DFT results

Task: estimate the PBEsol ΔSCF on r2SCAN+rVV10 geometries result for a surface Hf atom (bonded to 6 O, and to Cl of the adsorbate; 1.4 Å below the adsorbate-free surface's top heavy atom) beside intact adsorbed NbCl5 on amorphous HfO2 with 6.7 OH per nm² (coverage 0.84 per nm²) (remark: its lab check passed, but had no case like this; one small patch, and a learned potential made the glass; a bond of the surface opens; less sure for a transition metal in a compound).
Answer: Hf 4f7/2 relative binding energy (substrate line set to zero) 0.66 eV